First-principles data

| crystal | space group | case | method | remark | result |
|---|---|---|---|---|---|
| SrGaGeH | P3m1 | - | DFT-PBEsol | - | hole mass (harmonic mean over directions) 0.198 m_e; shear modulus (Hill average) 42.46 GPa; Young's modulus (Hill average) 100.2 GPa; elastic constant C11 141.6 GPa; elastic constant C12 33.00 GPa |
| cubic Li2S | - | - | DFT-r2SCAN | - | hole mass (harmonic mean over directions) 0.750 m_e |
| Na4HCl3 | Pm-3m | - | rSCAN | doubtful | hole mass (harmonic mean over directions) 4.534 m_e |
| ScGaN2 | P3m1 | +2% biaxial strain in the (0001) plane | DFT-PBEsol | - | hole mass (harmonic mean over directions) 1.028 m_e; shear modulus (Hill average) 54.76 GPa; Young's modulus (Hill average) 145.3 GPa; elastic constant C11 244.3 GPa; elastic constant C12 114.7 GPa |
| Ga2AlN3 | I-4m2 | - | DFT (LDA) | - | hole mass (harmonic mean over directions) 0.478 m_e |
| KNa3I4 | Pm-3m | - | DFT-r2SCAN | - | hole mass (harmonic mean over directions) 0.857 m_e |
| zinc-blende BP | F-43m | - | PBE+D3 | - | hole mass (harmonic mean over directions) 0.286 m_e |
| Ca3NSb | Pm-3m | -1% biaxial strain in the (111) plane | PBE+D4 | doubtful: the gap is so narrow that the bands may be inverted | hole mass (harmonic mean over directions) 0.136 m_e |